First-principles data

Formula & System & Method & Remark & Binding energy of F relative to interstitial F at 7.0 Å into the amorphous InGaZnO$_4$, positive for bound, E$_F$ at the a-InGaZnO$_4$ VBM [eV] & E$_B$, positive when bound, relative to interstitial F 7.0 Å deep in amorphous InGaZnO$_4$, E$_F$ at the centre of the amorphous InGaZnO$_4$ gap [eV] \\
\hline
near-interface N_O with added F in a-SiO$_2$/a-InGaZnO$_4$ (model 2) & within non-crystalline InGaZnO$_4$, 3.5 Å from interface no. 1 & HSE & one site in one model; includes a wider rearrangement of the stack; an unsure charge correction; not checked against measurements & 6.90 & 4.59 \\